Simulation summary

LDA on r²SCAN+rVV10 geometries gives a T-phase (P42/nmc) Hf0.5Zr0.5O2 (001) film with 6 layers of metal ions and vacuum on both sides (1 O replaced (2 F for each) per 26 Å² surface cell per side, layer-by-layer Hf/Zr ordering, indices of the 3.6 × 3.6 × 5.2 Å bulk cell) (remark: not checked against measurements) a total energy of the corresponding bulk phase relative to the bulk m-phase (P21/c) of 84.5 meV per cation. one-shot HSE06 on r²SCAN+rVV10 orbitals and geometries gives a T-phase (P42/nmc) HfO2 (100) film with 8 layers of metal ions and vacuum on both sides (indices referred to a 3.6 × 3.6 × 5.2 Å cell, 3 O adsorbed as peroxide per 37 Å² surface cell on each side) (remark: not checked against measurements) a total energy of the corresponding bulk phase relative to the bulk m-phase (P21/c) of 155.5 meV per cation. LDA on r²SCAN+rVV10 geometries predicts that a polar o-phase (Pca21) ZrO2 (001) film with 8 layers of metal ions and vacuum on both sides (polar axis along c, 2 × (O → 2 F) per face per 27 Å² cell, face polarity as cut) (remark: not checked against measurements) has a total energy of the corresponding bulk phase relative to the bulk m-phase (P21/c) of 40.1 meV per cation.